Calculated properties

At the DFT (r2SCAN) level, orthorhombic Ba2CdAs2 (No. 59) shows a volumetric mass density of 5.42 g/cc and a cohesive energy E_c of 3.30 eV atom⁻¹. At the r2SCAN+rVV10 level, rhombohedral Pt3Te2 (No. 155) shows a volumetric mass density of 13.33 g/cc, a cohesive energy E_c of 4.92 eV atom⁻¹ and a density of states at the Fermi level of 0.30 per eV per atom. At the DFT (r2SCAN) level, hexagonal Zr5NiSb3 (No. 193) shows a volumetric mass density of 7.86 g/cc, an energy above the convex hull of competing phases of -38 meV per atom, a cohesive energy E_c of 5.32 eV atom⁻¹ and a density of states at the Fermi level of 0.68 per eV per atom. According to DFT (r2SCAN), Sc2PtGe (P21/m) has a volumetric mass density of 7.78 g/cc, a cohesive energy E_c of 5.55 eV atom⁻¹ and a density of states at the Fermi level of 0.122 per eV per atom. At the DFT (r2SCAN) level, rhombohedral KLiBa7Al12O24Te (No. 160) shows a volumetric mass density of 3.40 g/cc and a cohesive energy E_c of 5.94 eV atom⁻¹. At the DFT (r2SCAN) level, NaCuO2 (C2/m) shows a volumetric mass density of 4.32 g/cc and a cohesive energy E_c of 3.82 eV atom⁻¹. At the DFT (r2SCAN) level, orthorhombic TiIrGe (No. 62) shows a volumetric mass density of 11.37 g/cc, an energy above the convex hull of competing phases of -74 meV per atom, a cohesive energy E_c of 6.01 eV atom⁻¹ and a density of states at the Fermi level of 0.77 per eV per atom. At the DFT (r2SCAN) level, Y5Cu4Sb3 (P-3m1) shows a volumetric mass density of 6.13 g/cc, an energy above the convex hull of competing phases of 55 meV per atom, a cohesive energy E_c of 4.42 eV atom⁻¹ and a density of states at the Fermi level of 0.54 per eV per atom. According to DFT (r2SCAN), monoclinic La2O2(O2) (No. 14) has a volumetric mass density of 6.15 g/cc and a cohesive energy E_c of 6.31 eV atom⁻¹. According to r2SCAN+rVV10, tetragonal germanium(II) sulfide (GeS) (No. 86) has a volumetric mass density of 3.97 g/cc, an energy above the convex hull of competing phases of 75 meV per atom and a cohesive energy E_c of 3.79 eV atom⁻¹. Measurements on GeS (Pnma) find a cohesive energy of 715 kJ/mol (heats of formation). Measurements on GeS (amorphous) find a density of 3.31 g/cm³. According to PBE0, monoclinic Tl11CuPa4F32 (No. 6) has a volumetric mass density of 6.65 g/cc and an energy above the convex hull of competing phases of 16 meV per atom. At the DFT (r2SCAN) level, cubic K2BiPaO6 (No. 225) shows a volumetric mass density of 6.59 g/cc, an energy above the convex hull of competing phases of -14 meV per atom and a cohesive energy E_c of 5.07 eV atom⁻¹. According to DFT (r2SCAN), orthorhombic Zr3AsSe (No. 62) has a volumetric mass density of 7.09 g/cc, an energy above the convex hull of competing phases of 37 meV per atom, a cohesive energy E_c of 5.70 eV atom⁻¹ and a density of states at the Fermi level of 0.56 per eV per atom. At the DFT (r2SCAN) level, cubic FeIrAl2 (No. 225) shows a volumetric mass density of 9.87 g/cc, a cohesive energy E_c of 5.38 eV atom⁻¹ and a density of states at the Fermi level of 0.572 per eV per atom. At the r2SCAN+rVV10 level, monoclinic InGa5Se4S2 (No. 8) shows a volumetric mass density of 4.76 g/cc, an energy above the convex hull of competing phases of 30 meV per atom and a cohesive energy E_c of 3.57 eV atom⁻¹. According to DFT (r2SCAN), trigonal Na4CaOs3O12 (No. 143) has a volumetric mass density of 6.03 g/cc, an energy above the convex hull of competing phases of 20 meV per atom and a cohesive energy E_c of 4.87 eV atom⁻¹. At the r2SCAN+rVV10 level, monoclinic LaBi5O9 (No. 8) shows a volumetric mass density of 8.89 g/cc, an energy above the convex hull of competing phases of 73 meV per atom and a cohesive energy E_c of 4.54 eV atom⁻¹. According to r2SCAN+rVV10, tetragonal BiOBr (P4/nmm) has a volumetric mass density of 8.08 g/cc, an energy above the convex hull of competing phases of -90 meV per atom and a cohesive energy E_c of 3.59 eV atom⁻¹. Experimentally, it has a density of 8.082 g/cm³ (tetragonal, E0_1 type). According to DFT (r2SCAN), orthorhombic ZrFeGe2 (No. 55) has a volumetric mass density of 7.64 g/cc, an energy above the convex hull of competing phases of 9 meV per atom, a cohesive energy E_c of 5.01 eV atom⁻¹ and a density of states at the Fermi level of 0.46 per eV per atom. At the HSE06+D3 level, rhombohedral Ru8PdPt (No. 160) shows a volumetric mass density of 14.04 g/cc and an energy above the convex hull of competing phases of 26 meV per atom. According to r2SCAN+rVV10, cubic bismuth orthosilicate (Bi4Si3O12) (No. 220) has a volumetric mass density of 6.87 g/cc, an energy above the convex hull of competing phases of -18 meV per atom and a cohesive energy E_c of 5.32 eV atom⁻¹. As measured, it has a density of 6.6 g/cm³ (eulytite, 298 K). At the DFT (r2SCAN) level, monoclinic Ti5O2 (No. 15) shows a volumetric mass density of 4.98 g/cc, an energy above the convex hull of competing phases of 15 meV per atom, a cohesive energy E_c of 5.87 eV atom⁻¹ and a density of states at the Fermi level of 0.39 per eV per atom. At the DFT (r2SCAN) level, pyrochlore Sc2Si2O7 (Fd-3m) shows a volumetric mass density of 4.28 g/cc, an energy above the convex hull of competing phases of 71 meV per atom and a cohesive energy E_c of 6.74 eV atom⁻¹. In the lab, it shows a density of 4.28 g/cm³ (pyrochlore). According to DFT (PBEsol), orthorhombic KNb2O4 (No. 59) has a volumetric mass density of 4.79 g/cc, an energy above the convex hull of competing phases of -6 meV per atom and a density of states at the Fermi level of 0.54 per eV per atom.